First-principles data

r2SCAN+rVV10 predicts that a (103) slab of hafnium tin sulfide HfSnS3 (Pnma) has a surface energy of 0.30 J/m2. DFT-r2SCAN predicts that a (105) slab of zirconium copper silicide Zr2Cu2Si3 (P4/nmm) has a surface energy of 1.92 J/m2. r2SCAN+rVV10 gives a (211) slab of Ca4As2Te (I-42d) a surface energy of 0.85 J/m2. DFT-r2SCAN gives the (010) surface of ZrIr (Cmcm) a surface energy of 1.80 J/m2. DFT-r2SCAN gives a (30-31) slab of Nb-Al compound Nb3Al (P63/mmc) a surface energy of 2.01 J/m2. DFT-r2SCAN gives a (331) slab of Mg-Zn-Sn compound MgZnSn (F-43m) a surface energy of 0.80 J/m2. DFT-r2SCAN predicts that a (102) slab of zirconium arsenide ZrAs2 (Pnma) has a surface energy of 1.07 J/m2. DFT-r2SCAN gives a (021) slab of Tb-Dy-Pd compound TbDy2Pd (Pnma) a surface energy of 1.13 J/m2. DFT-r2SCAN predicts that a (112) slab of Fe-Co compound Fe3Co (P4/mmm) has a surface energy of 2.78 J/m2. r2SCAN+rVV10 gives a (110) slab of chalcopyrite ZnSiP2 (I-42d) a surface energy of 1.12 J/m2. DFT-r2SCAN gives a (210) slab of ordered Mg0.25Cd0.75Se (P-43m) a surface energy of 0.49 J/m2. DFT-r2SCAN predicts that a (210) slab of Mn-Rh compound MnRh (Pm-3m) has a surface energy of 2.17 J/m2.